Task: estimate the HSE06@PBE result for O3PbRb2 [No. 36] (-3% biaxial strain in the (001) plane, other dimensions held).
Answer: calculated E_gap 2.77 eV